DFT results

Within PBEsol+U, Hf4TiSnSi2O16 (space group P-4m2) (remark: doubtful: it includes the strain energy of another functional's geometry) is found to have a mixing energy relative to Hf2SnSiO8 and Hf2TiSiO8 in the I-4m2 structure of 2.414 meV/atom.